| crystal | space group | functional | remark | result |
|---|---|---|---|---|
| NaRbAsS₃ | C2/m, monoclinic | r²SCAN+rVV10 | - | calculated minimum direct energy gap 1.95 eV |
| MnZn | P4/nmm | r²SCAN | - | unscreened Drude plasma energy 5.53 eV; lowest bare plasma energy over all polarisations 5.33 eV; ħω of the lowest plasmon 13.51 eV; Q_LSP (−ε′/ε″) at 633 nm 0.08; α_s (opaque sample) 41 %; luminous transmittance of a 10 nm thick film 30 % |
| Nb₂Br₈Cl | P-1, triclinic | r²SCAN+rVV10 | - | E_above_hull 73 meV atom⁻¹; cohesive energy 3.45 eV per atom; calculated density 3.96 g/cm^3 |
| Zn₄AuAg | C2/m, monoclinic | r²SCAN | - | imaginary part of the interband dielectric function at 3 eV 10; imaginary part of the interband dielectric function at 5 eV 3.0 |
| Pt₃Mg₂Ca₃ | P6₃/mcm, hexagonal | r²SCAN | - | Pt 5d orbital occupancy per atom 9.5; band center ε_5d − E_F of occupied Pt states -2.86 eV |
| SnThK₂Te₄ | P2/m, monoclinic | r²SCAN+rVV10 | - | bulk/shear modulus ratio 1.71; P-wave velocity V_P 3.15 km/s; transverse sound velocity 1.81 km/s; average elastic wave velocity v_m 2.01 km/s; Θ_D 179 K; minimum lattice contribution to the thermal conductivity 0.34 W/(m·K) |
| K₃GeTe₃ | C2/c, monoclinic | r²SCAN+rVV10 shifted to the HSE06 gap | - | n_b(589 nm) 2.66; refractive index (589 nm, 17° from c) 2.89; refractive index at 589 nm in a direction 22° from the a axis 3.09 |
| Nd2HoIn3Te6 | C2/m | HSE | 4f levels left out | calculated minimum direct energy gap 1.00 eV |
| Ru2Ir3 | P21/m | r²SCAN | - | reflectance at a wavelength of 450 nm 72 %; reflectance at a wavelength of 550 nm 67 %; reflectance at a wavelength of 633 nm 63 %; reflectance at a wavelength of 650 nm 64 % |
| Pd₄LaGe | Cmmm, orthorhombic | r²SCAN | - | average Bader charge of La 1.66 e; average Bader charge of Pd -0.44 e; average Bader charge of Ge 0.11 e |
| GaRuCoNb | F-43m, cubic | r²SCAN | - | maximum integrated spin magnetization within an atomic sphere 1.46 Bohr magnetons |
| SnLaGe | Cmcm, orthorhombic | r²SCAN | - | ε_1 at 633 nm 0.06; ε_2 at 633 nm 14 |
| GaPt₆Ba₂Ge | R-3m, rhombohedral | r²SCAN | - | imaginary part of the interband dielectric function at 3 eV 12; imaginary part of the interband dielectric function at 5 eV 5.4 |
| Rb3Mn2PdCl9 | P-3m1 | r²SCAN+U+rVV10 | - | m_e* 0.83 mₑ |
| Gd2YMg3AuGa2 | Amm2 | r²SCAN | - | g(E_F) 0.38 per eV per atom |
| PuCs₂F₆ | P-3m1, trigonal | r²SCAN | - | formation energy per atom -3.55 eV per atom |